crystal	symmetry	theory	result
W$_2$AlB$_2$	P4/mbm	r2SCAN	⟨q$_{Bader}$⟩(W) 0.17 e; ⟨q$_{Bader}$⟩(Al) 2.25 e; ⟨q$_{Bader}$⟩(B) -1.30 e
Ba$_7$Au$_2$N$_2$	C2/m	r2SCAN	⟨q$_{Bader}$⟩(Ba) 0.99 e; ⟨q$_{Bader}$⟩(Au) -1.59 e; ⟨q$_{Bader}$⟩(N) -1.89 e
LiCrV(PO$_4$)$_2$(OH)$_2$	P1	r2SCAN+U	⟨q$_{Bader}$⟩(Li) 0.91 e; ⟨q$_{Bader}$⟩(Cr) 1.98 e; ⟨q$_{Bader}$⟩(V) 2.32 e; ⟨q$_{Bader}$⟩(H) 0.62 e; ⟨q$_{Bader}$⟩(P) 3.90 e; ⟨q$_{Bader}$⟩(O) -1.42 e
GeO$_2$ (germanium(IV) oxide)	Fddd	r2SCAN	⟨q$_{Bader}$⟩(Ge) 2.61 e; ⟨q$_{Bader}$⟩(O) -1.31 e
La$_3$PdZn	C2/m	r2SCAN	⟨q$_{Bader}$⟩(La) 0.97 e; ⟨q$_{Bader}$⟩(Pd) -1.65 e; ⟨q$_{Bader}$⟩(Zn) -1.26 e
Ca2Pd4Sn3Sb	P-4m2	r2SCAN	⟨q$_{Bader}$⟩(Ca) 1.47 e; ⟨q$_{Bader}$⟩(Pd) -0.86 e; ⟨q$_{Bader}$⟩(Sn) 0.20 e; ⟨q$_{Bader}$⟩(Sb) -0.08 e
ZrMoMn	Imma	r2SCAN	⟨q$_{Bader}$⟩(Zr) 1.31 e; ⟨q$_{Bader}$⟩(Mo) -0.88 e; ⟨q$_{Bader}$⟩(Mn) -0.44 e
Fe$_3$Pt	Fm$\bar{3}$m	r2SCAN	⟨q$_{Bader}$⟩(Fe) 0.43 e; ⟨q$_{Bader}$⟩(Pt) -1.30 e
Ba$_2$Pd$_6$InGe	C2/m	r2SCAN	⟨q$_{Bader}$⟩(Ba) 1.33 e; ⟨q$_{Bader}$⟩(Pd) -0.53 e; ⟨q$_{Bader}$⟩(In) 0.35 e; ⟨q$_{Bader}$⟩(Ge) 0.18 e
orthorhombic La$_2$CoO$_4$	Cmce	r2SCAN+U	⟨q$_{Bader}$⟩(La) 2.09 e; ⟨q$_{Bader}$⟩(Co) 1.32 e; ⟨q$_{Bader}$⟩(O) -1.38 e
Li$_7$W$_5$O$_{16}$	P1	r2SCAN+U	⟨q$_{Bader}$⟩(Li) 0.90 e; ⟨q$_{Bader}$⟩(W) 2.80 e; ⟨q$_{Bader}$⟩(O) -1.27 e
La$_3$PdPt$_3$	Imm2	r2SCAN	⟨q$_{Bader}$⟩(La) 1.56 e; ⟨q$_{Bader}$⟩(Pd) -0.78 e; ⟨q$_{Bader}$⟩(Pt) -1.31 e
ordered Hf$_{0.25}$Zr$_{0.75}$Pd	Pm	r2SCAN	⟨q$_{Bader}$⟩(Hf) 1.63 e; ⟨q$_{Bader}$⟩(Zr) 1.60 e; ⟨q$_{Bader}$⟩(Pd) -1.61 e
Sc2Au8Al	Immm	r2SCAN	⟨q$_{Bader}$⟩(Sc) 1.73 e; ⟨q$_{Bader}$⟩(Au) -0.68 e; ⟨q$_{Bader}$⟩(Al) 2.00 e
DyNiAl	P-62m	r2SCAN	⟨q$_{Bader}$⟩(Dy) 1.40 e; ⟨q$_{Bader}$⟩(Ni) -2.00 e; ⟨q$_{Bader}$⟩(Al) 0.60 e
KMoF6	Immm	r2SCAN+U	⟨q$_{Bader}$⟩(K) 0.94 e; ⟨q$_{Bader}$⟩(Mo) 3.02 e; ⟨q$_{Bader}$⟩(F) -0.66 e
ordered Mg$_{0.8}$Zn$_{0.2}$Au	P4/mmm	r2SCAN	⟨q$_{Bader}$⟩(Mg) 1.62 e; ⟨q$_{Bader}$⟩(Au) -1.41 e; ⟨q$_{Bader}$⟩(Zn) 0.56 e
CrMoSe$_2$S$_2$	P$\bar{6}$m2	r2SCAN+rVV10	⟨q$_{Bader}$⟩(Cr) 1.11 e; ⟨q$_{Bader}$⟩(Mo) 1.33 e; ⟨q$_{Bader}$⟩(Se) -0.55 e; ⟨q$_{Bader}$⟩(S) -0.67 e
Sc$_3$ZrSn$_2$	Cmmm	r2SCAN	⟨q$_{Bader}$⟩(Sc) 1.25 e; ⟨q$_{Bader}$⟩(Zr) 0.09 e; ⟨q$_{Bader}$⟩(Sn) -1.92 e
HgGe(PO$_4$)$_2$	C2/m	r2SCAN	⟨q$_{Bader}$⟩(Hg) 1.24 e; ⟨q$_{Bader}$⟩(Ge) 2.71 e; ⟨q$_{Bader}$⟩(P) 3.90 e; ⟨q$_{Bader}$⟩(O) -1.47 e
Ta$_2$NbGe$_6$	C222	r2SCAN	⟨q$_{Bader}$⟩(Ta) 1.03 e; ⟨q$_{Bader}$⟩(Nb) 0.98 e; ⟨q$_{Bader}$⟩(Ge) -0.51 e
GaTiSe3	P21/m	r2SCAN+rVV10	⟨q$_{Bader}$⟩(Ga) 1.07 e; ⟨q$_{Bader}$⟩(Ti) 1.59 e; ⟨q$_{Bader}$⟩(Se) -0.89 e
TaNiVS4	Imma	r2SCAN	⟨q$_{Bader}$⟩(Ni) 0.58 e; ⟨q$_{Bader}$⟩(Ta) 2.04 e; ⟨q$_{Bader}$⟩(V) 1.44 e; ⟨q$_{Bader}$⟩(S) -1.01 e
Sc$_2$Ti$_2$Sn$_2$O	I4/mmm	r2SCAN	⟨q$_{Bader}$⟩(Sc) 1.48 e; ⟨q$_{Bader}$⟩(Ti) 1.12 e; ⟨q$_{Bader}$⟩(Sn) -1.84 e; ⟨q$_{Bader}$⟩(O) -1.52 e
SrZnAsO	P$\bar{3}$m1	r2SCAN	⟨q$_{Bader}$⟩(Sr) 1.53 e; ⟨q$_{Bader}$⟩(Zn) 0.62 e; ⟨q$_{Bader}$⟩(As) -0.70 e; ⟨q$_{Bader}$⟩(O) -1.45 e
ordered Ga$_{0.7}$Al$_{0.3}$	P$\bar{1}$	r2SCAN	⟨q$_{Bader}$⟩(Ga) -0.35 e; ⟨q$_{Bader}$⟩(Al) 0.81 e
ZrSnSe$_3$S	Pmn2$_1$	r2SCAN+rVV10	⟨q$_{Bader}$⟩(Zr) 2.11 e; ⟨q$_{Bader}$⟩(Sn) 1.39 e; ⟨q$_{Bader}$⟩(Se) -0.81 e; ⟨q$_{Bader}$⟩(S) -1.07 e
PtAu$_3$Zn$_8$	Fmmm	r2SCAN	⟨q$_{Bader}$⟩(Pt) -1.08 e; ⟨q$_{Bader}$⟩(Au) -0.88 e; ⟨q$_{Bader}$⟩(Zn) 0.46 e
ZnAlAsS	R3m	r2SCAN	⟨q$_{Bader}$⟩(Zn) 0.87 e; ⟨q$_{Bader}$⟩(Al) 2.17 e; ⟨q$_{Bader}$⟩(As) -1.83 e; ⟨q$_{Bader}$⟩(S) -1.20 e
C18H20N8O2Pd	P-1	r2SCAN+rVV10	⟨q$_{Bader}$⟩(Pd) 0.68 e; ⟨q$_{Bader}$⟩(C) 0.47 e; ⟨q$_{Bader}$⟩(O) -1.17 e; ⟨q$_{Bader}$⟩(N) -1.40 e; ⟨q$_{Bader}$⟩(H) 0.22 e
TaCu$_4$Au	F$\bar{4}$3m	r2SCAN	⟨q$_{Bader}$⟩(Ta) 1.45 e; ⟨q$_{Bader}$⟩(Cu) -0.16 e; ⟨q$_{Bader}$⟩(Au) -0.82 e
Fe$_2$RhPd	P4/mmm	r2SCAN	⟨q$_{Bader}$⟩(Fe) 0.65 e; ⟨q$_{Bader}$⟩(Rh) -0.63 e; ⟨q$_{Bader}$⟩(Pd) -0.67 e